Computed values

RPBE on rescaled PBEsol geometries predicts that the step edge parallel to [-12-10] (vicinal tilt toward (0001)) between (10-11) terraces of hexagonal cobalt metal in #194 (one-layer step derived from non-reconstructed vicinal (10-12), 5.5 Å terraces capped by a narrowly spaced plane pair, energetically preferred edge termination at the PBEsol level, its lowest-coordination site being Co with 7 nearest neighbors) (remark: the same calculation in r2SCAN+rVV10 missed its lab check; depends on the convention for the terraces' area, here their perpendicular projection) has a ledge formation energy per edge repeat unit of 192 meV and a step formation energy β per unit length of 76.4 meV/Å.